Computed values

Mg2GeO4 (I-42d), on the lattice of Mg2SiO4 by B3LYP → computed smallest valence-to-conduction band gap at the same k-point 5.933 eV; vs experiment: Mg2GeO4 (spinel, Fd-3m): optical gap 5.1 eV (film, spectroscopic ellipsometry)
silica (Ama2), at 8 GPa by r²SCAN0 → computed band-gap energy 9.31 eV; vs experiment: SiO2 (quartz, P3121) at ambient pressure: band gap 9.0 eV (approximate)
BeZn₄S₃Se₂ (R3m) by HLE17 → conduction-band effective mass 0.23 m₀
Fe₁₀CoPd (P1̄) by HSE06 → computed band-gap energy 0.00 eV
antiperovskite Sc₃InN (Pm3̄m), +0.5% uniaxial strain along [001] by AM05 → DOS within ~0.2 eV of EF 0.489 states/eV per atom
InIrF₆ (R3̄) by LDA (remark: without LO-TO splitting) → highest optical phonon frequency at Γ 575 1/cm
SrCa3Zn2N2As2 (Pm) by HSE06 → computed smallest valence-to-conduction band gap at the same k-point 1.619 eV, median photon energy hν for optical transitions 4.913 eV
CaPdSe₂O₆ (C2/c) by HSE06 → mass per unit volume 4.435 g/cm³, mean nearest-neighbor separation 1.802 angstrom, a-axis length 7.995 angstrom, b-axis length 5.177 angstrom, lattice constant c 14.50 angstrom, ∠(a, c) of the conventional cell 92.25 degrees